Simulation summary

DFT-PBE predicts that rhombohedral PbCdPSb (R3m, rhombohedral) (remark: doubtful: it includes the strain energy of another functional's geometry) has an E_form of 0.17 eV per atom.